[RPBE at r2SCAN's lattice] zinc-blende SiGe, B replacing Ge, an ordered alloy, charge -1, Td symmetry, local vibrational mode: the 2nd highest of 2, 3-fold degenerate, in a phonon gap (remark: its lab check passed, but had no case like this): ω_harm (64-site cell, 1 k-point) = 286 cm^-1
[PBEsol] Si(001)-(2×1) slab with the remaining surface sites passivated by hydrogen, band of the antisymmetric Ge-H stretch of GeH3 bonded to Si (4 modes per cell) at the reacting site after the step Ge2H6(g) → GeH3* + GeH3* (at the two atoms of one dimer (bare Si and bare Si)), cell covering 2.4 square nanometres (remark: the product may have lower forms): intensity-weighted mean harmonic frequency = 2081 cm^-1
[RPBE at r2SCAN's lattice] beta-Ga2O3 in C2/m, Si on Ga's site, charge +1, at a 4-fold site of Ga, Cs symmetry, local vibrational mode: the highest of 4, mainly a stretch of O-Si (remark: its lab check passed, but had no case like this): harmonic vibrational frequency = 883 cm^-1
[ωB97X-D3(BJ)] gaseous SbFBr, name: bromofluoroantimony: harm. freq. (mode 1/3, ascending) = 151 cm^-1, harm. freq. (mode 2/3, ascending) = 280 cm^-1, harm. freq. (mode 3/3, ascending) = 625 cm^-1
[HSE06 at r2SCAN's lattice] monoclinic hafnium dioxide, H-Si pair (H(i)–Si(Hf)), charge +1, C1 symmetry, local vibrational mode: the 2nd highest of 6, a bend or wag of H across its bond to O: harmonic vibrational frequency = 1108 cm^-1
[rev-vdW-DF2] hydroxylated α-cristobalite SiO2(101) (single silanols, 4.9 OH/nm²), band of the rock of CH3 bonded to N (mixed with the bend of CH bonded to two C and Hf; the 3rd highest in wavenumber of 3 such; 4 modes per cell) at the reacting site after the step O-H* + HfCp(NMe2)3 → O-Hf(C5H5)(NMe2)2* + HNMe2, cell covering 1.6 square nanometres (remark: such values missed their lab check in r2SCAN+rVV10; the product may have lower forms): intensity-weighted mean harmonic frequency = 1050 cm^-1
[PBEsol] GaN(10-10) with all Ga on-top sites singly occupied by NH2 and all N on-top sites by H, band of the bend of NH bonded to three Ga (12 modes per cell), cell covering 1.0 square nanometres: intensity-weighted mean harmonic frequency = 995 cm^-1
[PBEsol at r2SCAN's lattice] bixbyite indium sesquioxide, W-C pair (W(In)–C(O)), charge +1, C1 symmetry, local vibrational mode: the highest of 2, mainly a stretch of W-C (remark: its lab check passed, but had no case like this): harmonic vibrational frequency = 964 cm^-1
[r2SCAN] 4H-carborundum, F interstitial, 4H polytype, charge -1, C3v symmetry, local vibrational mode: the 2nd highest of 2 found about its light atoms, mostly of atoms other than the defect's F, 2-fold degenerate, in a phonon gap (remark: its lab check passed, but had no case like this; further local modes may be missing): harmonic vibrational frequency = 711 cm^-1
[r2SCAN+rVV10] Ru(0001), with a quarter layer of O in hcp hollows (2×2), band of the symmetric Ru-O stretch of O bonded to three Ru (mixed with the motion of the slab's own bonds; 4 modes per cell), cell covering 1.0 square nanometres (remark: such values missed their lab check in r2SCAN+rVV10): intensity-weighted mean harmonic frequency = 539 cm^-1
[r2SCAN+rVV10] clean alpha-Al2O3 (0001), gain peak (mostly the C-H stretch of CH3 bonded to N; the 2nd highest in wavenumber of 3 such) in the infrared difference spectrum (after less before, reacting groups only, field normal to the surface, 20 cm-1 line width) of the step SiMe3(NMe2) → SiMe3* + NMe2*, cell covering 1.4 square nanometres (remark: such values missed their lab check in r2SCAN+rVV10; the product may have lower forms): harmonic frequency = 2924 cm^-1
[r2SCAN+rVV10] (0001) face of beta-Si3N4 carrying 6.0 NH2 sites and 6.0 NH sites per nm², band of the symmetric C-H stretch of CH2 bonded to two C (mixed with the symmetric C-H stretch of CH3 bonded to C; one mode per cell) at the reacting site after the step N-H* + Si(nPr)Cl3 → N-Si(nPr)Cl2* + HCl, cell covering 1.5 square nanometres (remark: such values missed their lab check in r2SCAN+rVV10; the product may have lower forms): harmonic frequency = 3009 cm^-1, ν_anh (Morse estimate) = 2878 cm^-1, harmonic frequency ω of the deuterated analog (D for H) = 2192 cm^-1
[HSE06 at r2SCAN's lattice] zinc-blende indium(III) phosphide in F-43m, S-C pair (S(P)–C(P)), charge 0, Cs symmetry, local vibrational mode: the 3rd highest of 3, mainly a stretch of In-C: ω_harm (64-site cell, 1 k-point) = 523 cm^-1
[ωB97X-D3(BJ)] gaseous PbOCl2⁺, doublet, cation of: dichlorooxolead: harm. freq. (mode 1/6, ascending) = 75 cm^-1, harm. freq. (mode 2/6, ascending) = 98 cm^-1, harm. freq. (mode 3/6, ascending) = 104 cm^-1, harm. freq. (mode 4/6, ascending) = 391 cm^-1, harm. freq. (mode 5/6, ascending) = 424 cm^-1, harm. freq. (mode 6/6, ascending) = 603 cm^-1
[HSE06 at r2SCAN's lattice] wurtzite AlN in P63mc, B on Al's site next to O on N's site, charge +1, Cs symmetry, local vibrational mode: the highest of 2: harmonic vibrational frequency = 983 cm^-1
[ωB97X-D3(BJ)] gaseous Se(NH2)⁻, singlet, anion of: amidoselenium: harm. freq. (mode 1/6, ascending) = 576 cm^-1, harm. freq. (mode 2/6, ascending) = 886 cm^-1, harm. freq. (mode 3/6, ascending) = 997 cm^-1, harm. freq. (mode 4/6, ascending) = 1590 cm^-1, harm. freq. (mode 5/6, ascending) = 3491 cm^-1, harm. freq. (mode 6/6, ascending) = 3572 cm^-1